According to PBEsol, C substituting for N in Hf3N2O3 (Cmcm) (12.5% C) (remark: doubtful) has a total spin magnetic moment of the cell of 1 Bohr magnetons and a largest local spin magnetic moment μ_spin of 0.369 Bohr magnetons. At the SevenNet-l3i5 (machine-learned potential) level, chalcopyrite MgSiAs2 shows a mean atomic volume of 24.1 Å³ per atom. At the PBE level, the (0001) surface of MgCuO3 (R-3) (13.7 Å film) shows a surface energy σ of 0.71 J m-2. At the PBE level, CrAu4 intermetallic (I4/m) shows a unit cell dimension a of 6.523 Å, a c of 4.086 Å, a mass density of 16.04 g/cc, an average nearest-neighbor distance ⟨dNN⟩ of 2.878 Å and a min. internuclear distance of 2.875 Å. According to PBE+D3(BJ), the (11-20) surface of ordered Mg0.75Zn0.25Se (R-3m) (7.6 Å thick film) has a valence band maximum below the vacuum level of 4.99 eV. At the PBE level, the (001) surface of HfPdSi (Pnma) (7.6 Å film) shows an average nearest-neighbor distance ⟨dNN⟩ of 2.576 Å, a separation of the film's two opposite outermost atomic planes of 6.142 Å and a min. internuclear distance of 2.484 Å. According to LDA, the (111) surface of Cu3Au-type MnNi3 (6.2 Å thick film) has a work function φ of 4.88 eV. At the r2SCAN level, the (0001) surface of β-Sn3N4 (8.6 Å thick film) shows an average nearest-neighbor distance ⟨dNN⟩ of 2.010 Å, a separation of the film's two opposite outermost atomic planes of 7.604 Å and a min. internuclear distance of 1.951 Å. At the PBE+D3(BJ) level, a freestanding sheet of BiSbS3 (R3m) (thickness of 3 layers) shows a calculated direct band gap of 0.520 eV. According to PET-OMat-S+D3(BJ) (machine-learned potential), a freestanding sheet of As2Se3 (C2/m) (1L) has a cleavage energy of 0.48 J m-2. According to MACE-MPA-0 (machine-learned potential), Si3GeSn2 (Imm2) (remark: without LO-TO splitting) has a highest optical phonon frequency at Γ of 367 cm-1. According to HSE06@PBE, the (10-10) surface of 2H-GeC (hydrogen-terminated film, 8.4 Å thick) has a calculated direct band gap of 3.643 eV.